formula, space group, system, functional, conduction band minimum below the vacuum level [eV]
LaPS, Pnma, "(101) face, top layer La, then LaS, from the bulk band edges", DFT (r2SCAN), 3.12
C9H4MnN2O4, P21/c, "(10-2) face, top layer OH, then H, from the bulk band edges", r2SCAN+rVV10, 2.69
calcium magnesium nitride (CaMg2N2), P-3m1, "(10-12) face, top layer half a layer of Ca, then Mg, from the bulk band edges", DFT (r2SCAN), -0.06
strontium platinum zirconium oxide (Sr4PtZr3O12), P-1, "(001) face, top layer 2 O, then 2 Zr, from the bulk band edges", hybrid DFT (HSE06), 2.33
copper gallium aluminum selenide (Cu3GaAl2Se6), C2, "(111) face, top layer 3 Cu, then 3 Se, 3 Cu, 3 Se and 3 Al, from the bulk band edges", hybrid DFT (HSE06), 3.82
Bi2GeO5, Cmc21, "(310) face, top layer O, then O, from the bulk band edges", hybrid DFT (HSE06), 3.54
BiMg2O6P, Cmcm, "(010) face, top layer 2 O, then P, from the bulk band edges", hybrid DFT (HSE06), 3.98
Sr2FeTaO6, P21/c, "(010) surface, ending in 2 O over Sr2FeTaO2, from the bulk band edges", r2SCAN+U, 3.86
diantimony trisulfide (Sb2S3), C2/m, "(001) face, top layer S, then Sb, from the bulk band edges", r2SCAN+rVV10, 4.67
hafnium titanate (HfTiO4), I41md, "(100) face, top layer O, then HfTiO2, from the bulk band edges", DFT (r2SCAN), 4.65
barium tetraborate (BaB4O7), Pnma, "(001) face, top layer BaB2O3 (out of BaB4O3), then 2 B (out of BaB4O3), 4 O, 4 O, BaB4O3 and BaB4O3, from the bulk band edges", DFT (r2SCAN), -1.62
Ag2Co3O14P4, P-1, "(001) face, top layer O, then Ag, from the bulk band edges", hybrid DFT (HSE06), 3.44
Bi4In2S9, P-3c1, "(0001) surface, ending in In over 3 S, from the bulk band edges", r2SCAN+rVV10, 5.46
BT2 (BaTi2O5), Pnma, "(010) face, top layer BaTi2O5, then BaTi2O5, from the bulk band edges", DFT (r2SCAN), 2.57
paraelectric barium aluminum oxide, -, "(10-10) face, top layer Ba2O2, then Al2O, from the bulk band edges", hybrid DFT (HSE06), 0.23
calcium iridium oxide (Ca3IrO6), P21/c, "(001) face, top layer O, then O and CaIr, from the bulk band edges", DFT (r2SCAN), 4.48
half-Heusler RhSbTi, -, "(100) face, top layer half a layer of Rh, then TiSb, from the bulk band edges", DFT (r2SCAN), 3.42
LaAgTiO4, P4/nmm, "(101) surface, ending in O over La, from the bulk band edges", DFT (r2SCAN), 3.59
As4GeSiZn2, I-4, "(001) face, top layer half a layer of ZnGe, then 2 As, from the bulk band edges", DFT (r2SCAN), 3.51
CrWF6, R-3, "(11-20) surface, ending in F over F and F, from the bulk band edges", hybrid DFT (HSE06), 3.89
double perovskite Ba2MoNiO6, -, "(110) face, top layer 2 O, then Ba2NiMoO2, from the bulk band edges", hybrid DFT (HSE06), 3.32
strontium zirconium nitride (SrZrN2), R-3m, "(10-11) face, top layer half a layer of Sr, then N, from the bulk band edges", DFT (r2SCAN), 1.62
Ag2Al2Se3Te, C2, "(20-1) face, top layer Se, then Al, from the bulk band edges", r2SCAN+rVV10, 4.20
Ca5Ge3O11, P-1, "(100) face, top layer 2 O, then Ca (out of CaGe), Ge (out of CaGe) and 2 O, from the bulk band edges", hybrid DFT (HSE06), 1.81